{"compound": "TiSi", "space_group": "Pnma, No. 62", "system": "Ar_i, ground-state site, Ar next to 3 Ti and 1 Si, Si displaced from lattice positions, reference Ar(g)", "method": "RPBE on rescaled r2SCAN geometries", "remark": "not checked against measurements; the small cell strains the interstitial, raising its energy", "solution energy E_sol excluding zero-point energy [eV]": 10.21, "dissolution energy with r2SCAN zero-point correction [eV]": 10.26}
{"compound": "interstitial Co in amorphous Hf2Si2O5N2", "system": "in charge state +1, E_F = (E_VBM + E_CBM)/2, averaged over the most favourable site per cell", "method": "DD-PBE0 on r2SCAN geometries", "remark": "not checked against measurements; a learned potential made the glass", "insertion energy relative to an isolated Co atom [eV]": -2.58}